Calculated properties

Within r2SCAN, the In(Mo) defect in γ-molybdenum monocarbide (1-in-18 replacement) is found to have a lattice constant a of 2.931 Å, a lattice constant c of 2.821 Å, a mean distance from the doped site to its 6 nearest neighbours of 2.353 Å and a change in volume per atom of 1.510 %. Within r2SCAN, the Be(Si) defect (site 1 of 2) in kyanite (Al2SiO5) (1-in-4 replacement) is found to have a lattice constant a of 5.557 Å, a lattice constant b of 7.100 Å, a lattice constant c of 7.878 Å, a mean distance from the doped site to its 4 nearest neighbours of 1.644 Å and a change in volume per atom of -0.451 %. The Mn(Mg) defect (7-fold site) in rhombohedral Mg4 Pd1 Zn2 (#166) (1-in-16 replacement) was studied in r2SCAN, where its lattice constant a equals 4.523 Å, its lattice constant c equals 21.69 Å, its mean distance from the doped site to its 7 nearest neighbours equals 2.698 Å and its change in volume per atom equals -0.873 %. Within rVV10, As substituting for S (next to 3 Bi) in Bi3SbS3Te3 (Cm) (1 in 9) is found to have a lattice constant a of 7.509 Å, a lattice constant b of 4.297 Å, a lattice constant c of 19.38 Å, a mean distance from the doped site to its 3 nearest neighbours of 2.749 Å and a change in volume per atom of 1.243 %. The In(Cd) defect (site 1 of 3) in trigonal Cd3 Mg3 Se2 Te4 (#156) (1-in-9 replacement) was studied in r2SCAN, where its lattice constant a equals 4.492 Å, its lattice constant c equals 22.17 Å, its mean distance from the doped site to its 4 nearest neighbours equals 2.888 Å and its change in volume per atom equals 0.967 %. Within r2SCAN, Sc4C2STe (Amm2) is found to have a lattice constant a of 12.60 Å, a lattice constant b of 3.504 Å, a lattice constant c of 6.068 Å, a density of 4.507 g/cm³, a mean distance to the nearest neighbour of 2.462 Å and a mean distance from Te to its 6 nearest neighbours of 2.964 Å. Within r2SCAN, a two-dimensional crystal of Hf1 S2 Te2 Zr1 is found to have a lattice constant a of 3.820 Å, a lattice constant b of 6.601 Å and a height between the outermost atoms of 3.751 Å. Within r2SCAN, cubic Ag1 Mo6 Pt1 (#200) is found to have a lattice constant a of 5.004 Å.